Simulation summary

| Formula | Space group | Case | experiment | Method | Result |
|---|---|---|---|---|---|
| Ba2WS5 | #107 | - | - | r2SCAN meta-GGA | magnetization M 0.00 Bohr magnetons per atom |
| MgSiAs2 | #33 | - | - | r2SCAN+rVV10 | G-modulus 31 GPa; elastic modulus 81 GPa |
| CdPo | Pnnm | - | CdPo (sphalerite, F-43m): density = 7.2 g/cm³ | DFT (PBEsol) | mass density 7.46 g cm⁻³; energy relative to competing phases 28 meV atom⁻¹; Fermi-level density of states 0.01 per eV per atom |
| InWN2 | #187 | no spin | - | r2SCAN meta-GGA | ΔEf -0.28 eV atom⁻¹ |